DFT results

Compound & Theory & In-F distance (broken bond, in the product) [Å] & In-F Mayer bond order (broken bond, in the product) & In-Ge distance (new bond in the product) [Å] & In-Ge Mayer bond order (new bond in the product) & Ge-F distance (new bond in the product) [Å] & Ge-F Mayer bond order (new bond in the product) \\
\hline
formation of In(GeH$_2$F)F$_2$ from InF$_3$ and GeH$_2$ via gas-phase insertion & ωB97X-D3(BJ) & 3.39 & 0.03 & 2.55 & 0.90 & 1.75 & 0.91 \\